CoPt2Ni2 (R3m), (11-20) surface, 7.9 Å film by PBEsol -> DOS within ~0.2 eV of EF 1.507 states/eV per atom, spin polarization near the Fermi level -60.28 %, highest spin moment of any atom 2.037 Bohr magnetons
tetragonal hafnium tantalum carbide (HfTaC2) (P4/nmm), (100) surface, 8.0-Å-thick slab by r2SCAN -> DOS within ~0.2 eV of EF 0.287 states/eV per atom
magnesium platinum palladium boride (Mg2Pt4Pd2B), (101)-oriented film, film thickness ~9 Å, {111}-oriented with respect to the parent cubic axes, Cd in place of the outermost Mg by r2SCAN (remark: doubtful) -> DOS within ~0.2 eV of EF 0.478 states/eV per atom
tetragonal U-Fe-Sn compound U2Fe2Sn (P4/mbm), (100) surface, 7.2-Å-thick slab by r2SCAN (remark: doubtful) -> DOS within ~0.2 eV of EF 1.050 states/eV per atom, spin polarization near the Fermi level 32.51 %, highest spin moment of any atom 2.435 Bohr magnetons
trigonal ordered Zr0.5Ti1.5CS (P3m1), (11-20) surface, 8.1-Å-thick slab by HSE06 -> DOS within ~0.2 eV of EF 0.281 states/eV per atom
orthorhombic Sc-Au compound ScAu3 (Pmmn), (001) surface, 10.0-Å-thick slab by r2SCAN -> DOS within ~0.2 eV of EF 0.430 states/eV per atom
MgHf2C (R-3m), (11-20) surface, 6.5 Å film by TM -> DOS within ~0.2 eV of EF 0.863 states/eV per atom
tetragonal tungsten silicide (WSi) (P4/nmm), (100) surface, 11.0-Å-thick slab by r2SCAN -> DOS within ~0.2 eV of EF 0.478 states/eV per atom